We ran RPBE//rev-vdW-DF2 on the reaction SiH4* + Cl* → SiH3* + HCl* on Ru/Si-terminated CsCl-type RuSi(110) (remark: not checked against measurements) and found that its reaction energy for separately adsorbed reactants and products is 0.62 eV.
When the reaction Si-H* + SiH4 → Si-SiH3* + H2 on dimerized (100) face of Si0.5Ge0.5 (2×1 reconstruction, every dimer atom singly H-terminated) (1.22 nm² periodic slab model) is calculated with rev-vdW-DF2//r²SCAN+rVV10 (remark: not checked against measurements; one random arrangement of the alloy; other bonds change too), the reaction energy with the products still adsorbed, referenced to the separated reactants is -0.24 eV, the ΔE_rxn (separated reactants → separated products) is -0.21 eV and the desorption energy of the gaseous by-product is 0.03 eV.
When N2H4* dissociation to NH2NH* and H* on the Ru(0001) surface at a Cp precoverage of 1.9 nm⁻² (periodic surface cell of 1.59 square nanometres) is calculated with optB88-vdW//rev-vdW-DF2 (remark: not checked against measurements), the reaction energy for separately adsorbed reactants and products is -0.78 eV.
When the surface reaction Ir(cyclo[C(CHCH3)CHCHCHCH])(cod)(ads) → Ir(cod)(ads) + cyclo[C(CHCH3)CHCHCHCH](ads) on Ir(111) (cod: 1,5-cyclooctadiene) is calculated with RPBE//rev-vdW-DF2 (remark: this method puts whole depositions too far uphill), the reaction energy for separately adsorbed reactants and products is -0.87 eV.
We ran rev-vdW-DF2 on the CH3C(CH3)O* → CH3CCH3* + O* step on the Al-terminated γ-TiAl(110) slab (remark: not checked against measurements) and found that its reaction energy for separately adsorbed reactants and products is -0.84 eV.
When the reaction 2 P (top layer) → P2(g) + a dimer vacancy (desorption of a group V dimer) at the two atoms of one dimer (bare P and bare P) on clean germanium (001) surface with a 2×1 reconstruction (2.56 nm² simulation cell) is calculated with RPBE//r²SCAN+rVV10 (remark: not checked against measurements), the reaction energy with products at infinite separation is 2.71 eV.
When the reaction ZrCp(NMe2)3 → C11H22N3Zr* + H* (by C-H scission; ZrCp(NMe2)3 = (cyclopentadienyl)tris(dimethylamido)zirconium) on bare W(110) (1.13 nm² cell) is calculated with RPBE//r²SCAN+rVV10 (remark: not checked against measurements), the reaction energy with the products still adsorbed, referenced to the separated reactants is -0.51 eV.
When the reaction N-H* + AlMe2(OiPr) → N-AlMe2* + iPrOH (AlMe2(OiPr) = isopropoxodimethylaluminium) on amorphous Si3N4 with 4.3 NH2 and 4.3 NH per nm² (1.16 nm² cell) is calculated with ωB97M-V//r²SCAN+rVV10 (remark: not checked against measurements; its edge-sharing tetrahedra may be unusually reactive; one patch of a glass that a learned potential made; the slab has a lower form), the reaction energy with the products still adsorbed, referenced to the separated reactants is -1.60 eV, the ΔE_rxn (separated reactants → separated products) is -0.74 eV and the desorption energy of the gaseous by-product is 0.86 eV.
We ran RPBE//rev-vdW-DF2 on cyclo[C(CH2CH3)(O)CHCHCHCH]* → CH3CH2C(O)CHCHCHCH* on Rh(111) (remark: not checked against measurements) and found that its reaction energy for separately adsorbed reactants and products is -0.28 eV.
We ran rev-vdW-DF2 on the reaction SiH3SiHSiH3* → SiH3SiH* + SiH3* on Si-terminated PtSi(011) (axes b < a < c) (remark: not checked against measurements) and found that its reaction energy for separately adsorbed reactants and products is -0.45 eV.
When the reaction OSiO* → SiO* + O* on Si-terminated C54-TiSi2(111) is calculated with rev-vdW-DF2 (remark: not checked against measurements), the reaction energy for separately adsorbed reactants and products is 0.13 eV.
When the reaction [C6H5S]* + Ru(EtCp)2 → EtCp* + [C6H5S]Ru(EtCp) (Ru(EtCp)2 = bis(ethylcyclopentadienyl)ruthenium) at a full inhibitor layer of benzenethiol (bound by PhSH → C6H5S* + ½ H2; 2.8 per nm²) on TiN(100) (clean surface) (1.78 nm² periodic slab model) is calculated with r²SCAN+rVV10 (remark: not checked against measurements), the ΔE_rxn (separated reactants → separated products) is 2.66 eV.